First-principles data

| Compound | System | Functional | Remark | Result |
|---|---|---|---|---|
| SiO2/Si(001) | Si atom (bonded to 3 O at 1.60 to 1.62 Å and 1 Sb at 2.63 Å; bonded to the added Sb; 0.1 Å into the Si from the interface) at a Si dangling bond (backed by three Si, a model of the Pb1 centre) with Sb in place of the Si (charge 0; 0.3 Å into the Si from the interface) in a stack | r²SCAN ΔSCF on HSE06 geometries | atoms' shifts narrowly missed their lab check; one small model of the interface; the frozen core made Si's shifts 12% too large in test molecules | BE(Si 2p) − mean BE(Si 2p inside defect-free Si) 2.36 eV |
| SiO2-covered Si3N4 | Si atom (bonded to 3 N at 1.70 to 1.74 Å and 1 Br at 2.20 Å; bonded to the added Br; 2.0 Å into the amorphous Si3N4 from the interface) at a Si dangling bond (backed by three N) with added Br (charge 0; 2.6 Å into the amorphous Si3N4 from the interface) in a stack | HSE06 ΔSCF | atoms' shifts narrowly missed their lab check; one small model of the interface; the frozen core made Si's shifts 12% too large in test molecules | Si 2p core-level shift relative to the same atom in the defect-free structure 0.63 eV |
| N-incorporated SiO2 on the polar surfaces of 4H-SiC | Si atom (bonded to 1 H at 1.47 Å, 3 O at 1.71 to 1.75 Å and 1 N at 1.89 Å; bonded to the added H; 2.4 Å into the amorphous SiO2 from the interface at the Si face (0001) of 4H-SiC) at interstitial H (charge -1; 2.1 Å into the amorphous SiO2 from the interface at the Si face (0001) of 4H-SiC) in a stack | r²SCAN ΔSCF on HSE06 geometries | atoms' shifts narrowly missed their lab check; one small model of the interface; the frozen core made Si's shifts 12% too large in test molecules; includes this model's interface dipole | Si 2p binding energy shift with respect to the average in the interior of defect-free 4H-SiC 0.29 eV |
| monoclinic HfO2(001) on amorphous SiO2 | Si atom (bonded to 3 O at 1.55 Å; 2.1 Å from the defect's centre; 6.0 Å into the amorphous SiO2 from the interface) at an O vacancy (charge +2; 6.2 Å into the amorphous SiO2 from the interface) in a stack | HSE06 ΔSCF | atoms' shifts narrowly missed their lab check; one small model of the interface; includes a wider rearrangement of the stack; atoms move off their sites; the frozen core made Si's shifts 12% too large in test molecules; not converged with the cell's size | ΔE_B(Si 2p) referenced to the average line position inside the a-SiO2 layer without the defect 2.48 eV |
| coherently strained Si0.5Ge0.5 on (001) silicon | Si atom (bonded to 2 Si at 2.41 to 2.47 Å and 1 Ge at 2.58 Å; 1.7 Å from the defect's centre; 0.5 Å into the Si from the interface) at a Si vacancy (charge -2; 0.7 Å into the Si0.5Ge0.5 from the interface) in a stack | HSE06 ΔSCF | atoms' shifts narrowly missed their lab check; one small model of the interface; the frozen core made Si's shifts 12% too large in test molecules | Si 2p core-level shift relative to the same atom in the defect-free structure -0.08 eV |
| 4H-SiC | complex formed by B at the Si position and Cl at the C position (B_Si–Cl_C), 4H polytype, charge 0, on the C site with 4 Si at 1.88 to 1.90 Å and the Si site with 4 C at 1.88 to 1.89 Å, atom: Si with 3 C at 1.85 Å and 3 Si at 2.48 to 2.49 Å, 2.6 Å from the defect | r²SCAN ΔSCF | such values missed their lab check; the frozen core may make Si's shifts 10 to 20% too large | Si 2p core-level shift relative to the same site in the perfect crystal -1.20 eV; Si 2p core-level binding energy shift relative to the average over Si sites in the perfect crystal -1.22 eV; initial-state contribution to the Si 2p core-level shift relative to the same site in the perfect crystal -0.70 eV; screening contribution to the Si 2p binding-energy shift with respect to the corresponding site in the pristine crystal -0.50 eV |